crystal; method; remark; hop frequency per pathway along the bottom of the step at 25 °C [s⁻¹]; hop frequency per pathway along the bottom of the step at 100 °C [s⁻¹]; hop frequency per pathway along the bottom of the step at 250 °C [s⁻¹]; hop frequency per pathway along the bottom of the step at 400 °C [s⁻¹]
a single Al adatom at a B step (with a triangular microfacet) of Pt(111); transition-state theory on r2SCAN+rVV10 with PBEsol's prefactor; "this method missed its lab check on barriers; the slab's magnetism may be an artefact"; 2.6e+08; 1.7e+09; 1.5e+10; 4.9e+10